Compound & Symmetry & Functional & Remark & Highest phonon wavenumber at q = 0 (without LO–TO splitting) [cm^-1] \\
\hline
HgZnSeTe & P3m1 & Stillinger-Weber (force field) & without LO-TO splitting & 291 \\
In3AuSn & Cm & MACE-MPA-0 (machine-learned potential) & without LO-TO splitting & 114 \\
VCo2NiSi2 & P21/m, monoclinic & MACE-MPA-0 (machine-learned potential) & without LO-TO splitting & 388 \\
ordered NiGe0.5Si0.5 & Pmc21, orthorhombic & DFT-PBE & without LO-TO splitting & 365 \\
Ga3PAsSb & P3m1 & MACE-MPA-0 (machine-learned potential) & without LO-TO splitting & 341 \\
Ta3Ge2Si4 & C222, orthorhombic & PET-OMat-S (machine-learned potential) & without LO-TO splitting & 392 \\
Co2Cu & P-3m1, trigonal & MACE-MPA-0 (machine-learned potential) & without LO-TO splitting & 247 \\
ScAlO3 & R-3 & rigid-ion Morse (force field) & without LO-TO splitting & 844 \\
WGeSi & I4mm, tetragonal & PET-OMAD-S (machine-learned potential) & without LO-TO splitting & 355 \\
In2GaPAs2 & Imm2 & MACE-MPA-0 (machine-learned potential) & without LO-TO splitting & 307 \\
LaNiBP & P4/nmm, tetragonal & DFT-PBEsol & without LO-TO splitting & 647 \\
ordered Hf0.5Ti0.5S2 & Pc, monoclinic & DFT-PBE & without LO-TO splitting & 394 \\
HfPtSSe3 & Pm, monoclinic & PBE+D3(BJ) & without LO-TO splitting & 375 \\
Ta5NbC6 & C2/m & PET-OMAD-S (machine-learned potential) & without LO-TO splitting & 696 \\
MgSnAs2 & R3m, rhombohedral & DFT-PBEsol & without LO-TO splitting & 324 \\
HfTi2NbN4 & C2/m, monoclinic & PET-OMat-S (machine-learned potential) & without LO-TO splitting & 562 \\
YSc2N3 & Immm, orthorhombic & SevenNet-0 (machine-learned potential) & without LO-TO splitting & 547 \\
NiCuAl & I4mm, tetragonal & DFT-PBE & without LO-TO splitting & 296 \\
Cd3F2Br4 & I4/mmm, tetragonal & SevenNet-l3i5+D3(BJ) (machine-learned potential) & without LO-TO splitting & 451 \\
HfMoN2 & P-6m2 & PET-OMAD-S (machine-learned potential) & without LO-TO splitting & 577 \\
PdNiGeSi & Pmn21, orthorhombic & DFT-PBE & without LO-TO splitting & 329 \\
AgCu3O2 & R-3m & MACE-MPA-0 (machine-learned potential) & without LO-TO splitting & 587 \\
BiSb3Se2Te4 & Cm, monoclinic & MACE-MPA-0+D3(BJ) (machine-learned potential) & without LO-TO splitting & 179 \\
TiWO5 & Pmn21, orthorhombic & PET-MAD-S 1.6 (machine-learned potential) & without LO-TO splitting & 994 \\